| formula | system | theory | remark | result |
|---|---|---|---|---|
| amorphous gallium-zinc oxide (5:1 Ga:Zn) | Ga atom (bonded to 5 O at 1.84 to 2.06 Å), sample 5, generated by quenching, no defect introduced | HSE06 on r2SCAN geometries | such values missed their lab check; a learned potential made the glass | quadrupole coupling C_Q of ⁷¹Ga 10.0 MHz |
| Ga2O3 in the amorphous phase | Ga atom (bonded to 5 O; 2.96 Å from the defect) at interstitial H (charge -1; as H on metal; nearest metals Ga at 1.6 Å, Ga at 2.8 Å, Ga at 2.9 Å, Ga at 3.0 Å and Ga at 3.2 Å) | LAK on r2SCAN geometries | such values missed their lab check; a learned potential made the glass; usually not the lowest form at this charge | quadrupole coupling C_Q of ⁷¹Ga -14.7 MHz |
| amorphous multicomponent oxide with In, Ga and Zn cations in a mole ratio of 3:2:1 | Ga atom (bonded to 4 O; 2.80 Å from the defect) at an O vacancy holding one H (charge +1; as H on metal; the missing O was bonded to 1 In, 2 Ga and 1 Zn; nearest metals Ga at 1.8 Å, In at 2.0 Å, Ga at 2.6 Å, Zn at 3.1 Å and Ga at 3.2 Å) | DFT-r2SCAN | such values missed their lab check; a learned potential made the glass | quadrupole coupling C_Q of ⁷¹Ga 9.0 MHz; field-gradient asymmetry η 0.20 |
| amorphous gallium-zinc oxide (1:1 Ga:Zn) | Ga atom (with a share of the trapped electrons; neighbours O at 1.87, 1.89 and 2.07 Å; nearest metal Ga at 2.54 Å; 4.54 Å from the defect) at interstitial H (charge -1; as a hydroxyl; nearest metals Ga at 2.4 Å, Ga at 2.6 Å, Zn at 2.7 Å, Ga at 2.8 Å and Ga at 2.8 Å) | LAK on r2SCAN geometries | such values missed their lab check; a learned potential made the glass; metals trap two of the electrons | quadrupole coupling C_Q of ⁷¹Ga 27.1 MHz; field-gradient asymmetry η 0.78 |
| amorphous gallium-zinc oxide (2:1 Ga:Zn) | Ga atom (bonded to 4 O; 3.07 Å from the defect) at an O vacancy (charge +2; the missing O was bonded to 2 Ga and 1 Zn; nearest metals Zn at 1.7 Å, Ga at 2.2 Å, Ga at 2.6 Å, Ga at 3.1 Å and Zn at 3.1 Å) | DFT-r2SCAN | such values missed their lab check; a learned potential made the glass; includes a lasting rearrangement of the glass | quadrupole coupling C_Q of ⁷¹Ga -11.8 MHz; field-gradient asymmetry η 0.82 |
| amorphous In-Ga oxide (In:Ga = 1:1) | Ga atom (neighbours O at 1.82, 1.84 and 1.88 Å; H at 1.56 Å; nearest metal Ga at 2.98 Å; 1.56 Å from the defect) at an O vacancy holding one H (charge -1; as H on metal; the missing O was bonded to 2 In and 1 Ga; nearest metals Ga at 1.9 Å, In at 2.3 Å, In at 2.5 Å, In at 3.6 Å and Ga at 3.7 Å) | HSE06 on r2SCAN geometries | such values missed their lab check; a learned potential made the glass; it may ionize in a larger cell; metals trap two of the electrons, and in HSE06 such forms are almost never as stable as charge +1 | quadrupole coupling C_Q of ⁷¹Ga -22.2 MHz; field-gradient asymmetry η 0.69 |
| amorphous indium-gallium oxide (1:5 In:Ga) | Ga atom (bonded to 4 O at 1.79 to 1.89 Å) (the higher in coupling of 2 such), sample 6, generated by quenching, no defect introduced | HSE06 on r2SCAN geometries | such values missed their lab check; a learned potential made the glass | quadrupole coupling C_Q of ⁷¹Ga 25.6 MHz |
| amorphous multicomponent oxide with In, Ga and Zn cations in a mole ratio of 4:1:1 | Ga atom (bonded to 4 O; to 5 O without the defect; 2.31 Å from the defect) at an O vacancy (charge +2; the missing O was bonded to 3 In and 1 Ga; nearest metals Ga at 2.3 Å, In at 2.6 Å, In at 2.6 Å, In at 2.6 Å and Zn at 2.7 Å) | LAK on r2SCAN geometries | such values missed their lab check; a learned potential made the glass | quadrupole coupling C_Q of ⁷¹Ga 18.4 MHz |
| amorphous In-Ga oxide (In:Ga = 1:2) | Ga atom (bonded to 5 O; 3.64 Å from the defect) at interstitial H (charge -1; as H on metal; nearest metals Ga at 1.6 Å, In at 2.5 Å, Ga at 2.7 Å, Ga at 2.8 Å and In at 3.5 Å) | LAK on r2SCAN geometries | such values missed their lab check; a learned potential made the glass; usually not the lowest form at this charge; includes a lasting rearrangement of the glass | quadrupole coupling C_Q of ⁷¹Ga -24.8 MHz |
| amorphous multicomponent oxide with In, Ga and Zn cations in a mole ratio of 1:4:1 | Ga atom (bonded to 4 O; 3.04 Å from the defect) at an O vacancy (charge +2; the missing O was bonded to 2 Ga and 1 Zn; nearest metals Ga at 2.2 Å, Zn at 2.5 Å, Ga at 2.9 Å, Ga at 3.0 Å and Ga at 3.2 Å) | LAK on r2SCAN geometries | such values missed their lab check; a learned potential made the glass; includes a lasting rearrangement of the glass | quadrupole coupling C_Q of ⁷¹Ga -8.7 MHz |
| amorphous In-Ga-Zn oxide (In:Ga:Zn = 2:3:1) | Ga atom (bonded to 4 O; 3.94 Å from the defect) at an O vacancy with one H 2.5 Å away (charge -1; as H on metal; the missing O was bonded to 2 Ga and 1 Zn; the metals nearest to the vacant site are Ga at 1.4 Å, Zn at 1.6 Å, Ga at 2.9 Å, Ga at 3.4 Å and Zn at 3.4 Å) | HSE06 on r2SCAN geometries | such values missed their lab check; a learned potential made the glass; metals trap two of the electrons, and in HSE06 such forms are almost never as stable as charge +1; the sign means little, as η is near 1 | quadrupole coupling C_Q of ⁷¹Ga -7.9 MHz |
| amorphous Ga-Zn oxide (Ga:Zn = 1:5) | Ga atom (bonded to 4 O; 2.70 Å from the defect) at an O vacancy (charge +2; the missing O was bonded to 1 Ga and 2 Zn; nearest metals Zn at 2.0 Å, Zn at 2.7 Å, Ga at 2.7 Å, Zn at 2.8 Å and Zn at 3.0 Å) | LAK on r2SCAN geometries | such values missed their lab check; a learned potential made the glass; includes a lasting rearrangement of the glass | quadrupole coupling C_Q of ⁷¹Ga 26.4 MHz |
| InGaZnO4 (amorphous, quench rate = 3 K/ps) | Ga atom (bonded to 4 O; 2.72 Å from the defect) at an O vacancy (charge +2; the missing O was bonded to 3 Ga; nearest metals Ga at 1.6 Å, Ga at 2.1 Å, Ga at 2.7 Å, Ga at 2.7 Å and In at 3.2 Å) | HSE06 on r2SCAN geometries | such values missed their lab check; a learned potential made the glass; includes a lasting rearrangement of the glass | quadrupole coupling C_Q of ⁷¹Ga -10.7 MHz |